## Rb2ZnSnSe4 in I-42m
r2SCAN+rVV10 results
electron occupation of the 5p subshell per tin atom: 2.1
electron occupation of the 4p subshell per selenium atom: 4.9
centre of gravity of the occupied Se 4p states with respect to the top of the valence band: -1.57 eV

## MnPt12Cu3 in P4/mmm
r2SCAN meta-GGA results
electric field gradient Vzz at Mn: -0.33 ×10²¹ V/m²
quadrupole asymmetry parameter for manganese: 0.00
Mn quadrupolar coupling magnitude: 2.64 MHz
maximum manganese nuclear quadrupole resonance (NQR) frequency: 0.792 MHz

## Ti4C3Bi in R-3m
r2SCAN meta-GGA results
remark: elastically unstable
elastic constant C11: 355 GPa
elastic constant C12: 106 GPa
elastic constant C13: 73.1 GPa
elastic constant C33: 241 GPa
elastic constant C44: -18.1 GPa
elastic constant C14: 20.0 GPa

## La6Ir3Ga in P2_1/m
r2SCAN meta-GGA results
Bader volume averaged over La sites: 26.2 Å3
Bader volume averaged over Ir sites: 35.1 Å3
Bader volume averaged over Ga sites: 37.1 Å3

## Na3Ni2GaO6 in C2/m
r2SCAN+U results
CBM effective mass: 3.30 m_e

## TlMnVCl6 in C2
r2SCAN+U+rVV10 results
electric field gradient Vzz at Tl: -5.13 ×10²¹ V/m²
quadrupole asymmetry parameter for thallium: 0.18
electric field gradient Vzz at Mn: 0.64 ×10²¹ V/m²
quadrupole asymmetry parameter for manganese: 0.77
Mn quadrupolar coupling magnitude: 5.10 MHz
maximum manganese nuclear quadrupole resonance (NQR) frequency: 1.40 MHz

## RbHgPdF6 in C2
r2SCAN meta-GGA results
Nv at 300 K: 1.5e+21 cm^-3
VB1–VB2 splitting in the spin channel of the VBM: 1.04 eV
absolute energy difference between the majority- and minority-spin VBMs: 0.90 eV

## PdCu2Au3In3 in P-62m
r2SCAN meta-GGA results
computed band-gap energy: 0.00 eV

## Rb2VI5 in Cm
r2SCAN+U+rVV10 results
V–I nearest-neighbor distance: 2.57 Å
Rb–I nearest-neighbor distance: 3.73 Å

## C10H14N2O8P2Zn2 in P21/c
r2SCAN+rVV10 shifted to the HSE06 gap results
real part of the refractive index at 589 nm with the electric field 11° off the a axis: 1.64
refractive index for 589 nm light polarised parallel to the b-axis: 1.69
principal index of refraction at λ = 589 nm with vibration direction 23° from c: 1.85

## Cd2(SeO3)F2 in Pnma
r2SCAN meta-GGA results
density of states effective mass for electrons: 1.4 m_e
conduction band effective density of states Nc at 300 K: 4.1e+19 cm^-3
energy offset of the second conduction band from the first: 0.33 eV
hole mass: 4.9 m_e
hole DOS mass mdh: 9.0 m_e
Nv at 300 K: 6.8e+20 cm^-3

## Sc2FeSnC in P4/mmm
r2SCAN meta-GGA results
average interband ε₂ between 800 and 2500 nm: 27

## MnPd5Pt6 in Immm
r2SCAN meta-GGA results
3d-projected local density of states at the Fermi level per eV per manganese atom: 0.29
4d-projected local density of states at the Fermi level per eV per palladium atom: 1.37
5d-projected local density of states at the Fermi level per eV per platinum atom: 1.52

## NaTl2GaBr4 in P2/m
r2SCAN+rVV10 results
CBM effective mass: 0.34 m_e

## Cr5RhIr6 in Immm
r2SCAN meta-GGA results
average Cr Bader charge: 0.98 e
average Rh Bader charge: -0.14 e
average Ir Bader charge: -0.79 e

## Cu3OF5 in P-1
r2SCAN meta-GGA results
magnetization M: 0.00 Bohr magnetons per atom